First-principles data

With r2SCAN, we obtain for K3TbGe3O8(OH)2 (Pnma) an occupation n_4p per Ge atom of 1.0, an occupied Ge 4p band center relative to the valence band maximum of -3.37 eV, an occupation n_2p per O atom of 5.0, an occupied O 2p band center relative to the valence band maximum of -1.71 eV, an occupation n_1s per H atom of 0.3 and an occupied H 1s band center relative to the valence band maximum of -5.61 eV.
Calculations on SrLa2P (R3m) with r2SCAN+rVV10 yield an interstitial electron count per f.u. of 0.25.
Calculations on La2Pd3ZnAs4 (P-4m2) with r2SCAN yield a dip position in the reflection spectrum of 650 nm and a reflectance at the dip of 44 %.
With r2SCAN+rVV10, we obtain for Ca2ICl3 (C2/m) a valence-band density-of-states effective mass of 5.0 m0, an effective valence band density of states (300 K) of 2.8e+20 cm^-3 and an energy offset between the first and second valence bands of 0.01 eV.
With r2SCAN, we obtain for Li2MgPb (Fm-3m) an Im ε_inter at ħω = 3 eV of 14 and an Im ε_inter at ħω = 5 eV of 3.7.
Calculations on Y3PtAg2 (P-3m1) with r2SCAN yield a Drude plasma energy ħΩ_p of 4.12 eV, an RMS Fermi velocity of 5.51 ×10⁵ m/s, a product of resistivity and mean free path of 16.9 ×10⁻¹⁶ Ω m², a minimum plasma frequency of 4.11 eV, a maximum plasma frequency of 4.13 eV and an electrical resistivity times electron mean free path (ρ·λ) for transport along the best axis of 16.5 ×10⁻¹⁶ Ω m².
With r2SCAN, we obtain for TiNbCu4 (Immm) an Im ε_inter at ħω = 3 eV of 14 and an Im ε_inter at ħω = 5 eV of 8.2.
With r2SCAN, we obtain for Hf2RhIn (P4/mmm) a N(EF) of 0.67 per eV per atom.
With r2SCAN, we obtain for MgAgAu (Cmcm) an optical absorption per unit volume of a small spherical particle in water between 400 and 700 nm of 23 μm²/μm³ and an optical absorption per unit volume of a small spherical particle in water between 700 and 1350 nm of 1.9 μm²/μm³.
Calculations on Cs3Hg2PaSe6 (C2/m) with r2SCAN+rVV10 yield a calculated band gap Eg of 1.80 eV.
Calculations on Sr2RhSnO6 (P2_1/c) with r2SCAN yield an occupation n_2p per O atom of 5.1 and an occupied O 2p band center relative to the valence band maximum of -3.01 eV.
Calculations on KCoNp2S4 (Cmcm) with r2SCAN shifted to the HSE06 gap yield a calculated absorption onset energy minus bandgap of 0.10 eV, a photon energy at which the direct absorption coefficient reaches 10 μm⁻¹ of 1.48 eV, a direct contribution to the absorption coefficient at 589 nm of 23 per μm and an ideal solar cell efficiency for a 0.5 μm thick absorber with direct absorption only of 30.2 %.
With r2SCAN, we obtain for Pd2V3TeS6 (P-62m) a V–S nearest-neighbor distance of 2.31 Å, a Pd–S nearest-neighbor distance of 2.38 Å and a Te–S nearest-neighbor distance of 2.57 Å.
Calculations on YNiRuB2 (I-4m2) with r2SCAN yield an optical absorption per unit volume of a small spherical particle in water between 400 and 700 nm of 16 μm²/μm³ and an optical absorption per unit volume of a small spherical particle in water between 700 and 1350 nm of 6.9 μm²/μm³.
With r2SCAN+rVV10, we obtain for C10H7N5O2 (Cc) an occupation n_2p per N atom of 3.1 and an occupied N 2p band center relative to the valence band maximum of -5.50 eV.
With r2SCAN shifted to the HSE06 gap, we obtain for FeSc7Cl12 (R-3) an ordinary-ray index of refraction at a wavelength of 589 nm of 2.86 and an index of refraction along c at a wavelength of 589 nm of 2.85.
With r2SCAN, we obtain for Na3Cm2(BO3)3 (Amm2) a Cm 6d orbital occupancy per atom of 1.1, an ε_6d − E_VBM (Cm, occupied states) of -3.77 eV, a Cm 5f orbital occupancy per atom of 7.1, an ε_5f − E_VBM (Cm, occupied states) of -0.96 eV, an occupation n_2p per B atom of 1.1 and an occupied B 2p band center relative to the valence band maximum of -4.93 eV.
Calculations on CuHgSBr (Pbam) with r2SCAN yield a hole effective mass along c of 0.54 m0 and an a-axis hole effective mass of 10 m0.
With r2SCAN, we obtain for TaNb2W2Mo4 (C2/m) a C46 of 0.5 GPa.
With r2SCAN, we obtain for CuZn3 (Cmcm) a Drude plasma energy ħΩ_p of 8.73 eV, an RMS Fermi velocity of 13.6 ×10⁵ m/s, a product of resistivity and mean free path of 8.98 ×10⁻¹⁶ Ω m², a minimum plasma frequency of 8.62 eV, a maximum plasma frequency of 8.80 eV and an electrical resistivity times electron mean free path (ρ·λ) for transport along the best axis of 8.75 ×10⁻¹⁶ Ω m².
Calculations on K3BrCl2 (P-3m1) with r2SCAN+rVV10 yield an occupation n_3p per K atom of 6.0, an occupied K 3p band center relative to the valence band maximum of -11.35 eV, an occupation n_4p per Br atom of 5.8, an occupied Br 4p band center relative to the valence band maximum of -0.44 eV, an occupation n_3p per Cl atom of 5.8 and an occupied Cl 3p band center relative to the valence band maximum of -0.97 eV.
Calculations on Y6C2AsS3 (C2/m) with r2SCAN yield an occupation n_4d per Y atom of 1.9, an occupation n_2p per C atom of 3.4, an occupied C 2p band center relative to the Fermi level of -1.92 eV, an occupation n_4s per As atom of 1.4, an occupied As 4s band center relative to the Fermi level of -11.19 eV and an occupation n_4p per As atom of 3.9.
With r2SCAN, we obtain for ScZrSeS (R3m) a Sc–S nearest-neighbor distance of 2.57 Å, a Zr–S nearest-neighbor distance of 2.61 Å and a Sc–Se nearest-neighbor distance of 2.73 Å.
Calculations on Sr2ZnPtO6 (I4/m) with r2SCAN yield an occupation n_3d per Zn atom of 9.9, an occupied Zn 3d band center relative to the Fermi level of -4.88 eV, an occupation n_5d per Pt atom of 7.1, an occupied Pt 5d band center relative to the Fermi level of -5.20 eV, an occupation n_2p per O atom of 5.1 and an occupied O 2p band center relative to the Fermi level of -2.60 eV.
With r2SCAN+U, we obtain for Ca3Mn2Ir2O12 (P1) a mean atoms-in-molecules (AIM) basin volume for Ca of 10.8 Å^3, a mean atoms-in-molecules (AIM) basin volume for Mn of 7.1 Å^3, a mean atoms-in-molecules (AIM) basin volume for Ir of 11.0 Å^3 and a mean atoms-in-molecules (AIM) basin volume for O of 12.1 Å^3.
Calculations on Hf2ON2 (P1) with r2SCAN shifted to the HSE06 gap yield a principal refractive index at 589 nm (47° from a) of 2.55, a n(589 nm) at 44° from the b axis of 2.58 and a principal refractive index at 589 nm (54° from a) of 2.58.
With r2SCAN, we obtain for Y2Ni3PtSi4 (P-4m2) a magnetization M of 0.06 μ_B/atom.
Calculations on LaIn3S6 (P2_1/m) with r2SCAN yield a La-site Vzz of 4.79 ×10²¹ V/m², a La-site field-gradient asymmetry parameter of 0.50, an abs(CQ) for La of 23.9 MHz and a maximum lanthanum nuclear quadrupole resonance (NQR) frequency of 4.99 MHz.
Calculations on Ti3Cu2In2 (Cmmm) with r2SCAN yield a shear modulus of 57.8 GPa, an elastic modulus (E) of 148 GPa, a Poisson's coefficient ν of 0.28, a crystallographic density Dx of 7.08 g/cc, a hydrostatic bulk modulus of 112 GPa and a universal elastic anisotropy index of 0.32.
With r2SCAN, we obtain for Sr2Cu3ZnAs4 (P-4m2) a mean atoms-in-molecules (AIM) basin volume for Sr of 18.2 Å^3, a mean atoms-in-molecules (AIM) basin volume for Cu of 14.6 Å^3, a mean atoms-in-molecules (AIM) basin volume for Zn of 14.7 Å^3 and a mean atoms-in-molecules (AIM) basin volume for As of 24.0 Å^3.
With r2SCAN+U, we obtain for Fe3(BO3)2 (Pnnm) an average electron effective mass of 1.30 m0.
With r2SCAN+U+rVV10, we obtain for Cs3Mn2Cl7 (I4/mmm) a calculated lowest direct bandgap of 4.82 eV.